First-principles data

- ordered Hf1.5Zr0.5N [C2/m, No. 12]: r2SCAN bulk modulus 179 GPa
- gittinsite (CaZrSi2O7): Boltzmann equation in the hybrid HSE06 wave-like tunneling fraction of κ_L at 300 K from the Boltzmann transport equation with HSE06 13.25 %, lattice thermal conductivity anisotropy ratio κ_max/κ_min at 300 K (BTE, HSE06) 1.57, smallest principal value of the HSE06 BTE lattice thermal conductivity tensor at 300 K 2.65 W m-1 K-1, mean relative phonon linewidth at 300 K (HSE06) 3.6 %, average κ_L at 300 K (HSE06, BTE) 3.35 W m-1 K-1